Task: estimate the optB88-vdW//r2SCAN+rVV10 result for the reaction O-H* + HfCp(OMe)3 → O-Hf(OMe)3* + CpH (HfCp(OMe)3 = (cyclopentadienyl)trimethoxohafnium) at a full inhibitor layer of bis(dimethylamino)dimethylsilane (bound by SiMe2(NMe2)2 + H* → SiC4H12N* + C2H7N; 1.7 per nm²), less one molecule per cell, on amorphous HfO2 surface bearing 6.7 OH groups per nm² (1.19 nm² cell) (remark: not checked against measurements; a higher saddle may lie on the way; one patch of a glass that a learned potential made).
Answer: transition-state energy (relative to the separated reactants) -1.00 eV, activation barrier (from the adsorbed state) 0.99 eV and shift of the transition-state energy by the inhibitor (inhibited less uninhibited surface, each at its best site) 0.63 eV